crystal  symmetry  functional  result
GaHfN2  P3m1  r2SCAN meta-GGA  density 9.53 g/cm³; energy above competing phases 436 meV/atom; cohesive energy 5.57 eV/atom; states at Fermi level 0.41 per eV per atom
Mg7Si2As2  Fd-3m  r2SCAN+rVV10  density 2.57 g/cm³; cohesive energy 3.00 eV/atom